gas-phase dissociation Ti(OMe)4(SMe2) → Ti(OMe)3(SMe2) + OCH3 | B2GP-PLYP-D3(BJ)//ωB97X-D3(BJ) (remark: not checked against measurements) | dissociation energy at 0 K 4.12 eV
gas-phase dissociation SeCl(OSiMe3) → Se(OSiMe3) + Cl | B2GP-PLYP-D3(BJ)//ωB97X-D3(BJ) (remark: not checked against measurements) | dissociation energy at 0 K 2.57 eV
gas-phase dissociation CrO2(NEtMe)2 → CrO(NEtMe)2 + O | ωB97M-V//ωB97X-D3(BJ) (remark: not checked against measurements; the double hybrid and the other functionals disagree) | dissociation energy at 0 K 4.54 eV
vapor-phase HfF4(OH2) splitting into neutral HfF4 and H2O fragments | CCSD(T)//ωB97X-D3(BJ) (remark: not checked against measurements) | dissociation energy at 0 K 0.74 eV
the gas-phase dissociation Ge(OMe)4 → Ge(OMe)3 + OCH3 | CCSD(T)//ωB97X-D3(BJ) (remark: not checked against measurements) | dissociation energy at 0 K 4.07 eV
gas-phase dissociation Mg(NHMe)(NEtMe) → Mg(NHMe) + NEtMe | ωB97M-V//ωB97X-D3(BJ) (remark: not checked against measurements) | dissociation energy at 0 K 3.00 eV
the gas-phase dissociation BMe2(OSiMe3) → BMe2 + OSiMe3 | CCSD(T)//ωB97X-D3(BJ) (remark: not checked against measurements) | dissociation energy at 0 K 6.51 eV
gas-phase dissociation TeCl(OSiMe3) → TeCl + OSiMe3 | B2GP-PLYP-D3(BJ)//ωB97X-D3(BJ) (remark: not checked against measurements) | dissociation energy at 0 K 2.93 eV
gas-phase dissociation AlCl2(dmae) → AlCl2 + dmae, dmae: 2-dimethylaminoethoxo | CCSD(T)//ωB97X-D3(BJ) (remark: not checked against measurements) | dissociation energy at 0 K 6.31 eV
gas-phase dissociation NbF4(NHtBu) → NbF4 + NHtBu | B2GP-PLYP-D3(BJ)//ωB97X-D3(BJ) (remark: not checked against measurements) | dissociation energy at 0 K 3.48 eV
the gas-phase dissociation ZrH(NHMe)3 → ZrH(NHMe)2 + NHMe | CCSD(T)//ωB97X-D3(BJ) (remark: not checked against measurements) | dissociation energy at 0 K 4.20 eV
gas-phase dissociation IrCp(vtms)(CO) → Ir(vtms)(CO) + Cp, vtms: vinyltrimethylsilane | ωB97M-V//ωB97X-D3(BJ) (remark: not checked against measurements) | dissociation energy at 0 K 4.02 eV